Fe (Im-3m), started as Fmmm by RPBE → calculated band gap 0.00 eV [expt.: band gap 0 eV (a metal, no gap)]
HfGeTi2O8 (P422) by BLYP (remark: doubtful: it includes the strain energy of another functional's geometry) → E_f -2.65 eV/atom
Sn4AuGd2 (P-4m2) by PBEsol → calculated density 9.177 g/cm^3, mean NN distance 2.946 Å, lattice parameter along the a axis 4.456 Å, unit-cell edge length c 8.987 Å, avg. 1NN shell distance (Sn site) 3.284 Å
MnCuCdO4 (Cmcm) by PBE+U → E_f -1.23 eV/atom